Simulation summary

## Sr8PbCu7F32 [Immm]
r2SCAN+U results
remark: the magnetic order is undecided
total magnetic moment per atom: 0.02 Bohr magnetons per atom

## Sr4Hf3O10 [I4/mmm]
DFT (r2SCAN) results
mass per unit volume: 7.06 g/cm3
E_compound − E_competing phases: 29 meV/atom
cohesive energy (E_coh): 6.77 eV atom⁻¹